| formula | system | theory | remark | W 4f7/2 core-level binding energy relative to EF (calibrated against one experimental peak) [eV] | ΔBE(W 4f7/2) vs. the substrate peak [eV] | initial-state contribution to the W 4f7/2 core-level shift relative to the substrate peak [eV] | relaxation contribution to the W 4f7/2 chemical shift with respect to the substrate peak [eV] |
|---|---|---|---|---|---|---|---|
| clean W(110) | surface W atom (bonded to H and 10 W, and to C of the adsorbate; level with the adsorbate-free surface's top heavy atom) beside the adsorbed product of the step Me* → CH2* + H* (earlier: Me is adsorbed alone), surface coverage 0.88 nm⁻² | r²SCAN ΔSCF on r²SCAN+rVV10 geometries | its lab check passed, but had no case like this; the product may have lower forms | 31.36 | -0.03 | 0.14 | -0.17 |